First-principles data

- K₂PbZrSe₄ (potassium lead zirconium selenide) [P2/m], Rb substituting for K (site 1 of 2), site fraction 1/8: HSE06 hybrid DFT calculated largest energy gap near the Fermi level 1.028 eV, calculated E_gap (HOMO-LUMO) 1.028 eV
- SrAlNbO5 [No. 15]: HSE06 hybrid DFT calculated bandgap 4.8 eV
- MoWVSnS8 [No. 8]: HSEsol DOS within ~0.4 eV of EF 0.137 states/eV per atom, spin polarization around the Fermi energy 36.37 %, highest spin magnetic moment among all atomic sites 1.268 μB
- CoNi2AgAl4 [No. 123], Al_{Co}⁰, 32-atom host supercell: PBEsol+DMFT largest paramagnetic-state d-shell local moment at long times 0.312 μB, largest instantaneous d-electron local moment 1.313 μB
- NiAuZn3 [No. 11]: DFT (PBEsol) bulk modulus B 140 GPa
- stannite Cu2ZnGeSe4 [No. 121], Te_{Cu}, site fraction 1/10: PET-OMAD-S (machine-learned potential) energy of substitution 2.2 eV
- K2TlBr3 [Immm], (010) surface, 9.8 Å film: r2SCAN meta-GGA calculated minimum direct band gap 4.203 eV
- Rb2AgBiCl6 [No. 87], S_{Cl} (4-fold site), site fraction 1/18: HSE06 hybrid DFT calculated E_gap (HOMO-LUMO) 0.000 eV